DFT results

With PBE+D3(BJ), we obtain for a neutral vacancy on the Al sublattice (next to 4 P) in Al2 As1 Ga1 P2 [#156] (supercell size: 24 atoms) (remark: doubtful: the moment doesn't fit the electron count, so bands are partly filled on this k-mesh) a net spin moment of the cell of 0.889 μB and a largest spin moment on one atom of 0.103 μB.